Relaxed structures from a DFT study of the reaction O-H* + WCl6 → O-WCl5* + HCl (first ligand exchange) on hydroxylated α-Al2O3(0001), with 15.3 bridging OH per nm²

They can include metastable forms, forms that only their symmetry keeps from distorting, and reference structures, such as a clean host or a free molecule. Many lattices were held, and may come from another functional. Learned potentials proposed many of the starting structures, and made any amorphous part.

A slab (49 Al, 5 Cl, 20 H, 84 O and 1 W atoms), relaxed in r2SCAN+rVV10 with the first 35 atoms held:
159
Lattice="12.5758 0 0 -6.2879 10.891 0 0 0 25" pbc="T T F"
Al 0.001 0 6
Al 8.085 1.556 6
Al 3.594 3.112 6
Al -0.897 4.668 6
Al 7.187 6.224 6
Al 2.696 7.78 6
Al -1.796 9.335 6
O 11.002 0.59 6.137
O 1.299 1.069 6.137
O 3.871 1.453 6.137
O 6.511 2.146 6.137
O 9.383 2.625 6.137
O -0.621 3.009 6.137
O 2.019 3.702 6.137
O 4.892 4.181 6.137
O 7.464 4.565 6.137
O -2.472 5.258 6.137
O 0.401 5.737 6.137
O 2.972 6.121 6.137
O 5.612 6.814 6.137
O -4.091 7.293 6.137
O -1.519 7.677 6.137
O 1.121 8.369 6.137
O 3.994 8.848 6.137
O 6.565 9.233 6.137
O -3.37 9.925 6.137
O -0.498 10.404 6.137
O 2.074 10.789 6.137
Al 5.391 1.038 7.002
Al 0.899 2.594 7.002
Al 8.984 4.149 7.002
Al 4.492 5.705 7.002
Al 0.001 7.261 7.002
Al -4.491 8.817 7.002
Al 3.594 10.373 7.002
Al 2.695 0.516 7.281
Al 10.779 2.071 7.28
Al 6.292 3.63 7.279
Al 1.797 5.188 7.275
Al -2.697 6.743 7.275
Al 5.391 8.3 7.281
Al 0.901 9.856 7.276
O 4.279 0.07 8.279
O 6.789 0.559 8.276
O 9.6 0.93 8.276
O -0.212 1.623 8.279
O 2.296 2.125 8.292
O 5.113 2.494 8.285
O 7.869 3.175 8.279
O 10.378 3.666 8.27
O 0.623 4.045 8.29
O 3.381 4.726 8.282
O 5.884 5.217 8.286
O 8.697 5.595 8.274
O -1.122 6.293 8.263
O 1.398 6.782 8.272
O 4.207 7.149 8.275
O 6.973 7.844 8.274
O -3.092 8.34 8.271
O -0.284 8.714 8.276
O 2.477 9.401 8.274
O 4.993 9.893 8.274
O -4.771 10.269 8.274
Al 3.606 3.109 9.142
Al -0.919 4.667 9.134
Al 8.091 1.55 9.156
Al 7.19 6.223 9.152
Al 2.697 7.786 9.15
Al -1.802 9.338 9.152
Al -6.284 10.887 9.158
Al 5.405 1.027 9.612
Al 0.891 2.583 9.615
Al 8.97 4.141 9.612
Al 4.503 5.708 9.608
Al -0.015 7.29 9.583
Al -4.49 8.814 9.607
Al 3.598 10.369 9.613
O 3.868 1.667 10.444
O 0.158 5.648 10.406
O 2.966 6.302 10.444
O 5.813 6.702 10.448
O 8.312 7.177 10.448
O 3.812 8.728 10.444
O 8.363 0.113 10.46
O 11.193 0.476 10.462
O 1.118 0.961 10.461
O 6.698 2.035 10.465
O 9.2 2.512 10.463
O -0.623 3.235 10.454
O 2.237 3.626 10.518
O 4.673 4.092 10.534
O 7.456 4.785 10.463
O -2.297 5.134 10.459
O -1.522 7.899 10.453
O 1.319 8.227 10.464
O 6.574 9.462 10.453
O -3.178 9.808 10.458
O -0.669 10.285 10.465
Al 1.68 5.226 11.223
Al 2.694 0.489 11.4
Al 10.78 2.062 11.395
Al 6.305 3.64 11.415
Al -2.691 6.734 11.385
Al 5.417 8.305 11.392
Al 0.929 9.824 11.393
Al 12.554 0.014 11.74
Al 8.062 1.568 11.726
Al 3.617 3.035 11.704
Al -0.936 4.67 11.714
Al 7.187 6.25 11.719
Al 2.749 7.762 11.733
Al -1.797 9.344 11.718
O 2.436 2.001 12.545
O 5.139 2.651 12.549
O 0.667 4.23 12.496
O 1.727 6.515 12.545
O 6.946 0.418 12.604
O 9.605 1.101 12.563
O -0.42 1.546 12.617
H 0.335 2.16 12.637
O 7.659 3.096 12.618
O -2.035 3.55 12.612
O 6.011 5.153 12.585
O 8.719 5.755 12.556
O -1.306 6.201 12.603
H -0.599 6.868 12.621
O 4.29 7.374 12.555
O 6.809 7.779 12.591
O -2.935 8.216 12.587
H 7.564 8.39 12.625
O -0.256 8.832 12.564
O 2.282 9.271 12.615
O 5.123 9.778 12.576
O -4.762 10.439 12.568
O -2.213 10.858 12.612
H 4.822 0.586 12.669
H 8.41 3.712 12.671
H 4.588 6.467 12.719
H 3.049 9.868 12.681
H 0.773 4.498 13.418
H 5.359 9.416 13.435
H 7.31 0.17 13.459
H 9.781 1.312 13.481
H 2.605 1.831 13.483
H 5.342 2.773 13.484
H -1.671 3.279 13.46
H 6.244 4.909 13.488
H 8.87 5.963 13.479
H 1.651 6.393 13.495
H -2.612 7.961 13.456
H -0.095 9.091 13.474
H -4.585 10.639 13.49
O 3.348 4.311 13.641
W 3.398 4.431 15.391
Cl 5.601 3.636 15.526
Cl 1.168 5.236 15.47
Cl 4.17 6.57 15.496
Cl 2.615 2.213 15.601
Cl 3.321 4.407 17.752

A slab (49 Al, 5 Cl, 20 H, 84 O and 1 W atoms), relaxed in r2SCAN+rVV10 with the first 35 atoms held:
159
Lattice="12.5758 0 0 -6.2879 10.891 0 0 0 25" pbc="T T F"
Al 0.001 0 6
Al 8.085 1.556 6
Al 3.594 3.112 6
Al -0.897 4.668 6
Al 7.187 6.224 6
Al 2.696 7.78 6
Al -1.796 9.335 6
O 11.002 0.59 6.137
O 1.299 1.069 6.137
O 3.871 1.453 6.137
O 6.511 2.146 6.137
O 9.383 2.625 6.137
O -0.621 3.009 6.137
O 2.019 3.702 6.137
O 4.892 4.181 6.137
O 7.464 4.565 6.137
O -2.472 5.258 6.137
O 0.401 5.737 6.137
O 2.972 6.121 6.137
O 5.612 6.814 6.137
O -4.091 7.293 6.137
O -1.519 7.677 6.137
O 1.121 8.369 6.137
O 3.994 8.848 6.137
O 6.565 9.233 6.137
O -3.37 9.925 6.137
O -0.498 10.404 6.137
O 2.074 10.789 6.137
Al 5.391 1.038 7.002
Al 0.899 2.594 7.002
Al 8.984 4.149 7.002
Al 4.492 5.705 7.002
Al 0.001 7.261 7.002
Al -4.491 8.817 7.002
Al 3.594 10.373 7.002
Al 2.696 0.516 7.275
Al 10.778 2.075 7.278
Al 6.292 3.631 7.279
Al 1.797 5.187 7.275
Al -2.695 6.743 7.279
Al 5.392 8.299 7.282
Al 0.899 9.858 7.28
O 4.279 0.067 8.275
O 6.791 0.563 8.276
O 9.599 0.934 8.277
O -0.216 1.619 8.278
O 2.298 2.106 8.261
O 5.112 2.487 8.271
O 7.872 3.18 8.28
O 10.383 3.67 8.275
O 0.615 4.044 8.274
O 3.372 4.739 8.292
O 5.888 5.227 8.273
O 8.702 5.6 8.276
O -1.11 6.291 8.274
O 1.403 6.789 8.283
O 4.2 7.149 8.292
O 6.969 7.845 8.275
O -3.092 8.34 8.271
O -0.274 8.712 8.285
O 2.472 9.404 8.287
O 4.988 9.894 8.275
O -4.775 10.266 8.272
Al 3.603 3.091 9.136
Al -0.901 4.666 9.147
Al 8.089 1.561 9.158
Al 7.189 6.224 9.151
Al 2.692 7.791 9.157
Al -1.799 9.339 9.151
Al 6.289 10.88 9.154
Al 5.4 1.037 9.611
Al 0.88 2.563 9.586
Al 8.983 4.154 9.614
Al 4.498 5.705 9.611
Al -0.008 7.278 9.604
Al -4.49 8.821 9.606
Al 3.594 10.388 9.613
O 2.211 3.534 10.409
O 0.234 5.654 10.445
O -1.53 7.906 10.445
O 3.814 8.741 10.449
O 8.36 0.131 10.459
O 11.192 0.491 10.463
O 1.115 0.955 10.454
O 3.881 1.676 10.458
O 6.7 2.041 10.466
O 9.208 2.529 10.47
O -0.602 3.252 10.465
O 4.706 4.071 10.452
O 7.462 4.793 10.458
O -2.275 5.155 10.458
O 2.928 6.36 10.515
O 5.798 6.704 10.453
O 8.296 7.189 10.454
O 1.308 8.227 10.529
O 6.565 9.459 10.452
O -3.181 9.819 10.454
O -0.678 10.298 10.456
Al 1.814 5.075 11.221
Al 2.702 0.52 11.386
Al 10.798 2.095 11.404
Al 6.297 3.635 11.398
Al -2.707 6.756 11.381
Al 5.417 8.303 11.387
Al 0.894 9.871 11.4
Al 12.558 0.023 11.725
Al 8.072 1.584 11.732
Al 3.591 3.132 11.714
Al -0.911 4.733 11.727
Al 7.168 6.244 11.723
Al 2.733 7.863 11.739
Al -1.814 9.36 11.718
O 0.675 4.419 12.524
O 3.126 4.707 12.502
O 4.243 7.321 12.53
O -0.266 8.858 12.532
O 6.925 0.457 12.596
O 9.619 1.124 12.571
O -0.403 1.553 12.619
O 2.43 2.03 12.58
O 5.108 2.68 12.578
O 7.661 3.106 12.623
O -1.999 3.583 12.615
O 6.025 5.123 12.582
H 3.872 5.326 12.58
O 8.711 5.769 12.553
O -1.338 6.256 12.598
O 6.77 7.768 12.61
O -2.957 8.243 12.59
H 7.525 8.381 12.65
O 2.283 9.372 12.583
O 5.131 9.786 12.571
O -4.76 10.449 12.552
O -2.219 10.886 12.611
H 4.827 0.605 12.652
H 0.382 2.125 12.651
H 8.401 3.736 12.659
H -0.663 6.952 12.656
H 3.025 10 12.655
H 2.758 1.769 13.446
H 0.883 4.577 13.45
H 7.218 0.182 13.47
H 9.774 1.341 13.492
H 5.28 2.904 13.494
H -1.637 3.327 13.468
H 6.315 4.897 13.469
H 8.904 5.971 13.47
H 4.405 7.5 13.462
H -2.626 7.986 13.455
H -0.113 9.016 13.475
H 5.373 9.535 13.467
H -4.578 10.618 13.477
O 1.835 7.004 13.557
W 1.907 6.987 15.319
Cl 3.56 5.387 15.445
Cl 3.566 8.637 15.398
Cl 0.246 5.364 15.5
Cl 0.284 8.69 15.533
Cl 1.924 7.037 17.687

A slab (49 Al, 5 Cl, 20 H, 84 O and 1 W atoms), relaxed in r2SCAN+rVV10 with the first 35 atoms held:
159
Lattice="12.5758 0 0 -6.2879 10.891 0 0 0 25" pbc="T T F"
Al 0.001 0 6
Al 8.085 1.556 6
Al 3.594 3.112 6
Al -0.897 4.668 6
Al 7.187 6.224 6
Al 2.696 7.78 6
Al -1.796 9.335 6
O 11.002 0.59 6.137
O 1.299 1.069 6.137
O 3.871 1.453 6.137
O 6.511 2.146 6.137
O 9.383 2.625 6.137
O -0.621 3.009 6.137
O 2.019 3.702 6.137
O 4.892 4.181 6.137
O 7.464 4.565 6.137
O -2.472 5.258 6.137
O 0.401 5.737 6.137
O 2.972 6.121 6.137
O 5.612 6.814 6.137
O -4.091 7.293 6.137
O -1.519 7.677 6.137
O 1.121 8.369 6.137
O 3.994 8.848 6.137
O 6.565 9.233 6.137
O -3.37 9.925 6.137
O -0.498 10.404 6.137
O 2.074 10.788 6.137
Al 5.39 1.038 7.002
Al 0.899 2.594 7.002
Al 8.984 4.149 7.002
Al 4.492 5.705 7.002
Al 0.001 7.261 7.002
Al -4.49 8.817 7.002
Al 3.594 10.373 7.002
Al 2.695 0.516 7.281
Al 10.779 2.071 7.28
Al 6.293 3.63 7.279
Al 1.797 5.189 7.275
Al -2.697 6.743 7.275
Al 5.391 8.3 7.281
Al 0.901 9.856 7.276
O 4.279 0.071 8.279
O 6.788 0.56 8.276
O 9.6 0.93 8.276
O -0.212 1.623 8.278
O 2.296 2.125 8.292
O 5.113 2.494 8.285
O 7.87 3.175 8.28
O 10.378 3.666 8.27
O 0.623 4.045 8.291
O 3.381 4.726 8.283
O 5.885 5.217 8.286
O 8.697 5.595 8.274
O -1.122 6.292 8.263
O 1.398 6.782 8.272
O 4.207 7.149 8.276
O 6.973 7.845 8.274
O -3.092 8.34 8.271
O -0.284 8.714 8.276
O 2.477 9.401 8.274
O 4.993 9.894 8.274
O -4.771 10.269 8.274
Al 3.606 3.109 9.142
Al -0.919 4.667 9.135
Al 8.092 1.55 9.157
Al 7.19 6.223 9.152
Al 2.697 7.786 9.151
Al -1.802 9.339 9.151
Al -6.284 10.887 9.158
Al 5.406 1.027 9.612
Al 0.891 2.583 9.615
Al 8.97 4.141 9.612
Al 4.503 5.708 9.609
Al -0.015 7.291 9.584
Al -4.49 8.814 9.607
Al 3.597 10.369 9.614
O 3.868 1.667 10.444
O 0.158 5.648 10.407
O 2.966 6.302 10.445
O 5.814 6.701 10.448
O 8.313 7.178 10.448
O 3.812 8.728 10.444
O 8.363 0.113 10.46
O 11.193 0.476 10.462
O 1.118 0.961 10.46
O 6.698 2.035 10.465
O 9.2 2.513 10.463
O -0.623 3.235 10.454
O 2.237 3.626 10.519
O 4.673 4.092 10.535
O 7.456 4.785 10.464
O -2.297 5.134 10.459
O -1.522 7.9 10.453
O 1.318 8.227 10.465
O 6.574 9.462 10.453
O -3.179 9.808 10.457
O -0.669 10.285 10.463
Al 1.68 5.226 11.224
Al 2.694 0.489 11.398
Al 10.781 2.062 11.395
Al 6.305 3.64 11.417
Al -2.691 6.735 11.385
Al 5.417 8.305 11.392
Al 0.929 9.824 11.393
Al 12.555 0.013 11.739
Al 8.063 1.567 11.727
Al 3.617 3.035 11.705
Al -0.936 4.671 11.714
Al 7.187 6.25 11.719
Al 2.75 7.761 11.735
Al -1.798 9.344 11.717
O 2.436 2 12.545
O 5.139 2.65 12.55
O 0.667 4.23 12.495
O 1.733 6.512 12.547
O 6.946 0.416 12.603
O 9.606 1.1 12.564
O -0.419 1.546 12.616
H 0.337 2.159 12.635
O 7.66 3.096 12.62
O -2.033 3.55 12.614
O 6.013 5.152 12.588
O 8.72 5.756 12.556
O -1.307 6.202 12.603
H -0.602 6.872 12.622
O 4.292 7.375 12.555
O 6.809 7.78 12.591
O -2.935 8.217 12.586
H 7.565 8.39 12.625
O -0.257 8.834 12.565
O 2.283 9.271 12.614
O 5.124 9.779 12.575
O -4.762 10.439 12.568
O -2.212 10.858 12.611
H 4.824 0.585 12.668
H 8.411 3.712 12.674
H 4.588 6.469 12.722
H 3.048 9.87 12.682
H 0.774 4.494 13.418
H 5.362 9.416 13.433
H 7.306 0.168 13.459
H 9.781 1.312 13.481
H 2.609 1.824 13.481
H 5.339 2.774 13.485
H -1.664 3.275 13.459
H 6.25 4.908 13.49
H 8.876 5.978 13.475
H 1.634 6.4 13.496
H -2.613 7.966 13.456
H -0.102 9.107 13.472
H -4.586 10.642 13.488
O 3.344 4.303 13.642
W 3.388 4.419 15.393
Cl 5.581 3.6 15.533
Cl 1.161 5.232 15.471
Cl 4.173 6.553 15.497
Cl 2.583 2.208 15.603
Cl 3.31 4.401 17.755

A slab (49 Al, 5 Cl, 20 H, 84 O and 1 W atoms), relaxed in r2SCAN+rVV10 with the first 35 atoms held:
159
Lattice="12.5758 0 0 -6.2879 10.891 0 0 0 25" pbc="T T F"
Al 0.001 0 6
Al 8.085 1.556 6
Al 3.594 3.112 6
Al -0.897 4.668 6
Al 7.187 6.224 6
Al 2.696 7.78 6
Al -1.796 9.335 6
O 11.002 0.59 6.137
O 1.299 1.069 6.137
O 3.871 1.453 6.137
O 6.511 2.146 6.137
O 9.383 2.625 6.137
O -0.621 3.009 6.137
O 2.019 3.702 6.137
O 4.892 4.181 6.137
O 7.464 4.565 6.137
O -2.472 5.258 6.137
O 0.401 5.737 6.137
O 2.972 6.121 6.137
O 5.612 6.814 6.137
O -4.091 7.293 6.137
O -1.519 7.677 6.137
O 1.121 8.369 6.137
O 3.994 8.848 6.137
O 6.565 9.233 6.137
O -3.37 9.925 6.137
O -0.498 10.404 6.137
O 2.074 10.788 6.137
Al 5.39 1.038 7.002
Al 0.899 2.594 7.002
Al 8.984 4.149 7.002
Al 4.492 5.705 7.002
Al 0.001 7.261 7.002
Al -4.49 8.817 7.002
Al 3.594 10.373 7.002
Al 2.695 0.516 7.281
Al 10.779 2.071 7.28
Al 6.293 3.63 7.278
Al 1.798 5.189 7.275
Al -2.697 6.743 7.275
Al 5.391 8.3 7.281
Al 0.901 9.856 7.277
O 4.279 0.07 8.279
O 6.789 0.56 8.277
O 9.6 0.93 8.277
O -0.211 1.622 8.279
O 2.296 2.125 8.292
O 5.113 2.493 8.284
O 7.869 3.174 8.279
O 10.377 3.666 8.269
O 0.624 4.045 8.291
O 3.38 4.726 8.282
O 5.884 5.217 8.285
O 8.697 5.596 8.272
O -1.122 6.292 8.263
O 1.399 6.782 8.272
O 4.206 7.149 8.274
O 6.973 7.846 8.273
O -3.092 8.341 8.271
O -0.284 8.714 8.276
O 2.477 9.401 8.276
O 4.992 9.893 8.276
O -4.772 10.27 8.276
Al 3.607 3.11 9.14
Al -0.919 4.667 9.135
Al 7.191 6.224 9.15
Al 8.092 1.551 9.158
Al 2.697 7.784 9.151
Al -1.802 9.339 9.151
Al -6.285 10.886 9.159
Al 5.407 1.027 9.612
Al 0.889 2.584 9.615
Al 8.971 4.142 9.612
Al 4.505 5.707 9.608
Al -0.015 7.29 9.584
Al -4.491 8.814 9.607
Al 3.596 10.368 9.615
O 3.867 1.663 10.446
O -0.627 3.234 10.45
O 0.16 5.65 10.408
O 2.971 6.3 10.445
O 5.812 6.708 10.442
O 8.314 7.179 10.446
O 3.811 8.726 10.448
O 8.362 0.114 10.461
O 11.192 0.476 10.463
O 1.119 0.966 10.467
O 6.696 2.038 10.469
O 9.199 2.514 10.465
O 2.238 3.621 10.523
O 4.672 4.085 10.528
O 7.457 4.787 10.458
O -2.296 5.135 10.459
O -1.522 7.9 10.451
O 1.319 8.225 10.466
O 6.572 9.463 10.455
O -3.18 9.807 10.458
O -0.67 10.285 10.463
Al 1.682 5.231 11.227
Al 2.693 0.487 11.398
Al 10.781 2.063 11.397
Al 6.306 3.648 11.419
Al -2.689 6.734 11.386
Al 5.412 8.301 11.399
Al 0.928 9.825 11.394
Al 12.553 0.009 11.74
Al 8.062 1.572 11.729
Al 3.613 3.03 11.697
Al -0.936 4.67 11.715
Al 7.19 6.254 11.712
Al 2.746 7.762 11.735
Al -1.798 9.34 11.717
O 0.671 4.229 12.47
O 6.001 5.164 12.55
O 6.94 0.423 12.604
O 9.604 1.101 12.564
O -0.42 1.54 12.619
O 2.452 1.997 12.585
H 0.339 2.148 12.649
O 5.134 2.674 12.555
O 7.655 3.099 12.624
O -2.029 3.548 12.616
O 8.718 5.755 12.554
O -1.308 6.201 12.6
O 1.701 6.529 12.555
H -0.585 6.85 12.632
O 4.281 7.367 12.578
O 6.807 7.779 12.59
O -2.935 8.215 12.588
H 7.559 8.394 12.627
O -0.257 8.84 12.561
O 2.282 9.275 12.614
O 5.122 9.775 12.578
O -4.761 10.439 12.57
O -2.211 10.857 12.609
H 4.839 0.568 12.661
H 8.401 3.72 12.683
H 4.588 6.456 12.707
H 3.047 9.874 12.68
H 0.792 4.371 13.417
H 5.355 9.416 13.439
H 7.298 0.17 13.46
H 9.782 1.311 13.482
H 2.766 1.76 13.469
H 5.32 2.712 13.496
H -1.662 3.276 13.463
H 6.168 4.963 13.479
H 8.866 5.974 13.475
H 1.873 6.388 13.492
H -2.609 7.959 13.454
H -0.089 9.085 13.473
H -4.596 10.651 13.49
O 3.314 4.322 13.66
W 3.31 4.324 15.415
Cl 3.774 2.006 15.476
Cl 1.023 3.809 15.523
Cl 5.597 4.724 15.609
Cl 2.832 6.579 15.56
Cl 3.274 4.232 17.774
